Calculated properties

| Crystal | Space group | Case | Theory | Volume [Å3/atom] |
|---|---|---|---|---|
| hexagonal Zr6ZnSb2 | P-62m, No. 189 | P = 2 GPa | PET-OMat-S (machine-learned potential) | 22 |
| CdAlSbSe | R3m | - | HSE06 | 29 |